Simulation summary

formula  symmetry  system  method  remark  surface formation energy [J m-2]  measured
Ga6P3Sb2As(100)  C2, #5  6.1 Å film  PBE  -  0.5  -
2H-gallium antimonide(10-10)  -  7.5 Å film  LDA  doubtful: it includes the strain energy of another functional's geometry  0.6  -
antifluorite rubidium selenide(111)  Fm-3m, #225  9.2 Å film  PBEsol  -  0.2  -
calcium acetylide-II(010)  -  4.1 Å film  PBEsol  -  0.8  -
Ruddlesden-Popper barium orthoplumbate(001)  I4/mmm, #139  13.3 Å film  SevenNet-0 (machine-learned potential)  -  0.5  -
CdPbSSe(10-10)  P6_3mc, #186  7.1 Å film  PBE  -  0.1  -
Al4CdPt(11-20)  R-3m, #166  6.4 Å film  PBEsol  -  1.2  -
CsCl-type LaHg  Pm-3m  (110) surface, 5.5 Å film  r2SCAN  doubtful: it includes the strain energy of another functional's geometry  0.8  -
CdLi(311)  Fd-3m, #227  7.8 Å film  SCAN  doubtful: it includes the strain energy of another functional's geometry  0.8  -
MoSi2-type AlAu2(110)  -  7.0 Å film  PBE  doubtful: it includes the strain energy of another functional's geometry  0.8  -
InBP2(11-20)  R3m, #160  5.4 Å film  LDA  doubtful: it includes the strain energy of another functional's geometry  0.3  -
halite (table salt)  -  (110) slab, 8.0 Å film  PET-OMat-S (machine-learned potential)  -  0.3  NaCl (Fm-3m): surface energy = 0.3 J/m² (in air, splitting)
SrMg2N2  P-3m1  (11-20) surface, 5.5 Å film  PBE+D3(BJ)  doubtful: it includes the strain energy of another functional's geometry  1.9  -
ferroelectric LN(11-20)  -  5.1 Å film  SevenNet-l3i5 (machine-learned potential)  -  0.7  -
InAl4  I4/mmm  (110) surface, 8.5 Å film  PET-OMat-S (machine-learned potential)  -  0.6  -
LiAg2Cl2Br(11-20)  P3m1, #156  3.8 Å film  PBEsol  -  0.1  -
Sn3SeTe2(10-10)  P-3m1, #164  3.8 Å film  LDA  doubtful: it includes the strain energy of another functional's geometry  0.6  -
InGa2N3  Imm2  (010) surface, 20.0 Å film  rev-vdW-DF2  doubtful: it includes the strain energy of another functional's geometry  1.8  -
Ga3Ta2(100)  P4/m, #83  9.6 Å film  PET-MAD-S 1.6 (machine-learned potential)  -  1.7  -
cadmium sulphide(10-10)  P6_3mc, #186  3.6 Å film  WC  -  0.4  -
silicon dioxide(010)  Pna2_1, #33  7.1 Å film  rigid-ion Morse (force field)  doubtful  2.0  SiO2 (amorphous): mean surface energy = 0.26 J/m² (296 K, total surface energy, anhydrous, heat of solution)
Hg2CdTe3(010)  Imm2, #44  20.7 Å film  PBEsol  -  0.2  -
IrHfSi2(100)  Pmn2_1, #31  4.0 Å film  PBE  -  1.5  -
La3PTe2(110)  I4/mmm, #139  9.5 Å film  r2SCAN  doubtful: it includes the strain energy of another functional's geometry  0.5  -